DFT results

## C22H12S2 in P21
HSE06+D3(BJ) results
electron effective mass: 1.79 mₑ

## TaCu3S3Te in R3m, +2% [1-100] uniaxial strain, lateral dimensions fixed
rev-vdW-DF2 results
electron effective mass: 1.15 mₑ

## CaNa2SiSe4 in I-42m
WC results
electron effective mass: 0.22 mₑ

## C6H2Al2Cl2O4 in P-1
r²SCAN+D3(BJ) results
remark: doubtful: two programs disagree under rVV10
electron effective mass: 1.96 mₑ